{"formula": "cubic K2AgBiCl6", "sg": "Fm-3m, cubic", "xc": "r²SCAN+rVV10", "ΔH_f [eV per atom]": -1.52}